Calculated properties

The (110) surface of V5Cr4Zn [P4/mmm] (8.2 Å film) was studied in EV93, where its density of states within about 0.2 eV of the Fermi energy equals 1.013 states/eV per atom.

an ordered In0.5GaAl0.5O3(1 1 0) slab [C2/c] (13.0 Å thin film) was studied in DFT-PBEsol, where its γ_surf equals 1.0 J/m2.

A neutral Nb vacancy (3-fold site) in Nb2VWC3 [R3m] (28-atom cell, from the pure elements) was studied in r²SCAN+D3(BJ)-ATM+SOC (remark: doubtful: it includes the strain energy of another functional's geometry), where its formation energy E_f equals 3.4 eV.

a Sc2O(11-20) slab [P-3m1] (8.0 Å thin film) was studied in DFT-PBEsol, where its γ_surf equals 1.3 J/m2.

Ge at the N position (site 1 of 4) in Sc6AlN7 [R-3m] (with 14.3% germanium) was studied in DFT-r2SCAN, where its cell length a equals 3.158 Å, its c-axis length equals 58.41 Å, its average distance from the dopant site to its 6 nearest neighbors equals 2.846 Å and its relative change in volume per atom equals 9.874 %.

a SrCuInSe3(0 0 1) slab [P21/m] (17.0 Å thin film) was studied in DFT-PBEsol, where its work function equals 5.0 eV.

Within DFT-HSE06, a neutral Ga-on-Al antisite in Ga3AlAs2Sb2 [C2] (32-atom cell, from the pure elements) (remark: doubtful: it includes the strain energy of another functional's geometry) is found to have a formation energy E_f of 0.2 eV.

Ir substituting for Hf in tetragonal SrHfO3 [I4/mcm] (1 in 8) was studied in DFT-r2SCAN, where its theoretical width of the largest electronic gap close to E_F equals 2.168 eV and its theoretical electronic gap between occupied and empty levels equals 0.368 eV. Measurements on undoped SrHfO3 (cubic perovskite, Pm-3m) find a band gap of 6.1 eV.

Ga at the Au position (next to 4 Ag and 8 Au) in Au5Ag4 [I4/mmm] (1 of 15 replaced) was studied in DFT-r2SCAN (remark: doubtful), where its density of states within about 0.4 eV of the Fermi energy equals 0.296 states/eV per atom.

an ordered LiBr0.5I0.5(0 1 0) slab [Cm] (6.5 Å thin film) was studied in r²SCAN+D3(BJ)-ATM (remark: doubtful: it includes the strain energy of another functional's geometry), where its γ_surf equals 0.2 J/m2.

an Ag2PdSnF8(1 1 0) slab [P-1] (11.2 Å thin film) was studied in vdW-DF-cx, where its ionization potential (IP) equals 6.5 eV.

Within DFT-r2SCAN, neutral interstitial Pb in PtPbAsO6 [P312] (supercell size: 27 atoms) is found to have a density of states within about 0.4 eV of the Fermi energy of 0.226 states/eV per atom.